First-principles data

A substitutional Co impurity at the Al site in wurtzite aluminum nitride (P6$_{3}$mc, #186) (charge -2, spin 1, about C1 symmetry, nucleus: Al with 4 N at 1.81 to 1.92 Å, 3.15 Å from the atom with the most spin) was studied in PBEsol on HSE06 geometries (remark: the isotropic part lacks core polarization), where its isotropic hyperfine parameter a for ²⁷Al equals 3.11 MHz and its b(²⁷Al) = (A$_{∥}$ − A$_{iso}$)/2 equals 0.70 MHz.
Zr on Al's site next to Zr on Al's site in alpha-Al2O3 (R-3c) (charge +1, spin 1/2, about D3 symmetry, nucleus: Al with 6 O at 1.83 to 2.01 Å, 3.51 Å from the atom with the most spin, mean of 6 alike) was studied in r²SCAN on HSE06 geometries (remark: the isotropic part lacks core polarization), where its isotropic hyperfine parameter a for ²⁷Al equals 2.15 MHz and its b(²⁷Al) = (A$_{∥}$ − A$_{iso}$)/2 equals 0.37 MHz.